[r²SCAN+rVV10] BaAg2SiSe2S2 in C2: Bader volume averaged over Ag sites = 21.6 Å3, Bader volume averaged over Ba sites = 26.4 Å3, Bader volume averaged over Si sites = 6.8 Å3, Bader volume averaged over Se sites = 30.8 Å3, Bader volume averaged over S sites = 27.8 Å3
[r²SCAN+rVV10] Ba2YGaTe5 in Cmc21: Bader volume averaged over Ba sites = 28.3 Å3, Bader volume averaged over Y sites = 16.6 Å3, Bader volume averaged over Ga sites = 18.1 Å3, Bader volume averaged over Te sites = 45.4 Å3
[r²SCAN+rVV10] Ba3Zn2Sb4 in C2/m: Bader volume averaged over Ba sites = 29.0 Å3, Bader volume averaged over Zn sites = 18.9 Å3, Bader volume averaged over Sb sites = 43.2 Å3
[r²SCAN] Ca3MgGa2 in P4/mmm: Bader volume averaged over Ca sites = 15.9 Å3, Bader volume averaged over Mg sites = 38.3 Å3, Bader volume averaged over Ga sites = 36.3 Å3
[r²SCAN+rVV10] CsYSeS in P63mc: Bader volume averaged over Cs sites = 35.7 Å3, Bader volume averaged over Y sites = 15.1 Å3, Bader volume averaged over Se sites = 36.6 Å3, Bader volume averaged over S sites = 33.4 Å3
[r²SCAN] Sr3PdIrO6 in C2/c: Bader volume averaged over Sr sites = 16.2 Å3, Bader volume averaged over Pd sites = 17.3 Å3, Bader volume averaged over Ir sites = 11.8 Å3, Bader volume averaged over O sites = 13.1 Å3
[r²SCAN] Na4MgNp3N8 in R-3m: Bader volume averaged over Na sites = 8.8 Å3, Bader volume averaged over Mg sites = 5.6 Å3, Bader volume averaged over Np sites = 15.3 Å3, Bader volume averaged over N sites = 16.9 Å3
[r²SCAN+rVV10] NaTl2PSe4 in I-42m: Bader volume averaged over Na sites = 10.2 Å3, Bader volume averaged over Tl sites = 29.3 Å3, Bader volume averaged over P sites = 15.1 Å3, Bader volume averaged over Se sites = 33.7 Å3
[r²SCAN] Ni3Pd2Cu in C2/m: Bader volume averaged over Ni sites = 10.8 Å3, Bader volume averaged over Pd sites = 15.1 Å3, Bader volume averaged over Cu sites = 11.1 Å3
[r²SCAN] Pd5TlSe in P4/mmm: Bader volume averaged over Pd sites = 16.8 Å3, Bader volume averaged over Tl sites = 17.5 Å3, Bader volume averaged over Se sites = 16.3 Å3
[r²SCAN] KCoZnH6 in P312: Bader volume averaged over K sites = 21.7 Å3, Bader volume averaged over Co sites = 11.4 Å3, Bader volume averaged over Zn sites = 12.5 Å3, Bader volume averaged over H sites = 8.2 Å3
[r²SCAN] YCo4Ga in F-43m: Bader volume averaged over Y sites = 13.4 Å3, Bader volume averaged over Co sites = 13.6 Å3, Bader volume averaged over Ga sites = 16.2 Å3
[r²SCAN] Gd2ReO5 in P4/n: Bader volume averaged over Gd sites = 14.1 Å3, Bader volume averaged over Re sites = 12.3 Å3, Bader volume averaged over O sites = 12.9 Å3
[r²SCAN+rVV10] C2H10N2O12S4Zn3 in C2/c: Bader volume averaged over N sites = 12.3 Å3, Bader volume averaged over H sites = 3.8 Å3, Bader volume averaged over Zn sites = 10.3 Å3, Bader volume averaged over C sites = 7.6 Å3, Bader volume averaged over S sites = 13.3 Å3, Bader volume averaged over O sites = 15.3 Å3
[r²SCAN] Ba3TeO4Cl2 in Amm2: Bader volume averaged over Ba sites = 25.8 Å3, Bader volume averaged over Te sites = 21.9 Å3, Bader volume averaged over Cl sites = 35.0 Å3, Bader volume averaged over O sites = 15.5 Å3
[r²SCAN] Ca2PdSn3 in Cm: Bader volume averaged over Ca sites = 15.2 Å3, Bader volume averaged over Pd sites = 27.3 Å3, Bader volume averaged over Sn sites = 31.6 Å3
[r²SCAN] CrMnNi2 in I4/mmm: Bader volume averaged over Cr sites = 10.6 Å3, Bader volume averaged over Mn sites = 11.0 Å3, Bader volume averaged over Ni sites = 12.7 Å3
[r²SCAN+U] Rb3CaNp2O9 in P3m1: Bader volume averaged over Rb sites = 22.6 Å3, Bader volume averaged over Ca sites = 12.0 Å3, Bader volume averaged over Np sites = 13.7 Å3, Bader volume averaged over O sites = 14.9 Å3
[r²SCAN] Ba3Zn in Pnma: Bader volume averaged over Ba sites = 48.0 Å3, Bader volume averaged over Zn sites = 54.0 Å3
[r²SCAN+U] La4Cu2ZnMoO12 in C2/m: Bader volume averaged over La sites = 18.2 Å3, Bader volume averaged over Cu sites = 13.2 Å3, Bader volume averaged over Zn sites = 12.5 Å3, Bader volume averaged over Mo sites = 9.8 Å3, Bader volume averaged over O sites = 14.8 Å3
[r²SCAN+U] HgFePuO6 in P-31c: Bader volume averaged over Hg sites = 17.9 Å3, Bader volume averaged over Fe sites = 7.7 Å3, Bader volume averaged over Pu sites = 13.1 Å3, Bader volume averaged over O sites = 13.4 Å3
[r²SCAN] Y2MgAl2 in Cmmm: Bader volume averaged over Y sites = 19.6 Å3, Bader volume averaged over Mg sites = 23.2 Å3, Bader volume averaged over Al sites = 28.9 Å3
[r²SCAN] Y3NiGa3Ge2 in P-62m: Bader volume averaged over Y sites = 15.7 Å3, Bader volume averaged over Ni sites = 16.7 Å3, Bader volume averaged over Ga sites = 19.0 Å3, Bader volume averaged over Ge sites = 26.0 Å3
[r²SCAN] Y3WAl3Ge2 in P-62m: Bader volume averaged over Y sites = 16.0 Å3, Bader volume averaged over W sites = 36.5 Å3, Bader volume averaged over Al sites = 12.7 Å3, Bader volume averaged over Ge sites = 30.4 Å3
[r²SCAN] Zr2Ir3Si in R-3m: Bader volume averaged over Zr sites = 13.2 Å3, Bader volume averaged over Ir sites = 19.9 Å3, Bader volume averaged over Si sites = 10.9 Å3
[r²SCAN] Ti4Ge2CN in P-3m1: Bader volume averaged over Ti sites = 9.3 Å3, Bader volume averaged over Ge sites = 21.1 Å3, Bader volume averaged over C sites = 12.8 Å3, Bader volume averaged over N sites = 11.7 Å3
[r²SCAN] BiCuHfS4 in Imma: Bader volume averaged over Bi sites = 20.6 Å3, Bader volume averaged over Cu sites = 15.4 Å3, Bader volume averaged over Hf sites = 12.6 Å3, Bader volume averaged over S sites = 26.6 Å3
[r²SCAN+U] Sr3LaCu4O8 in Pmc21: Bader volume averaged over Sr sites = 16.4 Å3, Bader volume averaged over La sites = 17.9 Å3, Bader volume averaged over Cu sites = 12.8 Å3, Bader volume averaged over O sites = 13.0 Å3
[r²SCAN+rVV10] RbPBr3 in P-1: Bader volume averaged over Rb sites = 28.2 Å3, Bader volume averaged over P sites = 20.9 Å3, Bader volume averaged over Br sites = 39.3 Å3
[r²SCAN] Na3VO3S in R3c: Bader volume averaged over Na sites = 9.0 Å3, Bader volume averaged over V sites = 8.0 Å3, Bader volume averaged over O sites = 18.4 Å3, Bader volume averaged over S sites = 36.8 Å3
[r²SCAN+U] SrMnIrO6 in P312: Bader volume averaged over Sr sites = 17.5 Å3, Bader volume averaged over Mn sites = 6.6 Å3, Bader volume averaged over Ir sites = 10.8 Å3, Bader volume averaged over O sites = 14.2 Å3
[r²SCAN+U] KCaPu2Br8 in P2/m: Bader volume averaged over K sites = 21.5 Å3, Bader volume averaged over Ca sites = 14.2 Å3, Bader volume averaged over Pu sites = 23.9 Å3, Bader volume averaged over Br sites = 43.2 Å3